{"formula": "SnY4Te4(010)", "sg": "#12", "case": "8.6 Å film", "xc": "DFT-HSE06", "calculated band-gap energy [eV]": 0.69}